Crystal  Symmetry  Method  Volume-normalized absorption cross section of a small nanosphere in water (400–700 nm) [μm²/μm³]  Volume-normalized absorption cross section of a small nanosphere in water (700–1350 nm) [μm²/μm³]
Ir4PdIn5  P4/mmm  r²SCAN  18  6.6